AuCNS (space group P63mc) by PBE -> lowest zone-center optical phonon frequency (negative if imaginary) -72.52 cm-1
Sb3ScSeTe5, nanosheet by PBEsol -> lowest zone-center optical phonon frequency (negative if imaginary) 43.63 cm-1
trigonal Bi5SbSe2Te7 (space group P3m1, trigonal) by PET-OMat-S+D3(BJ) (machine-learned potential) -> lowest zone-center optical phonon frequency (negative if imaginary) 16.50 cm-1
rhombohedral cadmium platinum chloride CdPtCl6 (space group R-3, rhombohedral) by PBE -> lowest zone-center optical phonon frequency (negative if imaginary) 68.09 cm-1
rhombohedral manganese hafnium oxide MnHfO3 (space group R3c, rhombohedral) by SevenNet-l3i5 (machine-learned potential) -> lowest zone-center optical phonon frequency (negative if imaginary) 117.8 cm-1
CdI2-type PtSe2 by LDA -> lowest zone-center optical phonon frequency (negative if imaginary) 160.8 cm-1
orthorhombic Ti-Pt-Al compound TiPtAl2 (space group Pmc21, orthorhombic) by PET-OMat-S (machine-learned potential) -> lowest zone-center optical phonon frequency (negative if imaginary) 16.13 cm-1
hexagonal Li-Bi compound Li3Bi (space group P63/mmc, hexagonal) by PET-OMat-S (machine-learned potential) -> lowest zone-center optical phonon frequency (negative if imaginary) 37.45 cm-1
hexagonal ordered Sn0.5Ge0.5 (space group P63mc, hexagonal) by GFN1-xTB (tight binding) -> lowest zone-center optical phonon frequency (negative if imaginary) 27.32 cm-1
cubic ordered Al0.25In0.75Sb (space group P-43m, cubic) by PBE (remark: doubtful) -> lowest zone-center optical phonon frequency (negative if imaginary) 38.35 cm-1
hexagonal palladium germanide PdGe (space group P63/mmc, hexagonal) by PET-OMAD-S (machine-learned potential) -> lowest zone-center optical phonon frequency (negative if imaginary) 100.2 cm-1
rhombohedral C2SiW (space group R3m, rhombohedral) by PET-OMat-S (machine-learned potential) -> lowest zone-center optical phonon frequency (negative if imaginary) 145.9 cm-1
orthorhombic BiO2Se2Ta (space group Cmmm, orthorhombic) by MACE-MPA-0 (machine-learned potential) -> lowest zone-center optical phonon frequency (negative if imaginary) -48.76 cm-1
monoclinic lead hafnium titanium oxide Pb3HfTi2O9 (space group Pm, monoclinic) by MACE-MPA-0 (machine-learned potential) -> lowest zone-center optical phonon frequency (negative if imaginary) 36.45 cm-1
SrPbSn2O6 (space group I-42m) by PBE -> lowest zone-center optical phonon frequency (negative if imaginary) -101.2 cm-1
cubic O4SiTi (space group F-43m, cubic) by rigid-ion Morse (force field) -> lowest zone-center optical phonon frequency (negative if imaginary) 80.55 cm-1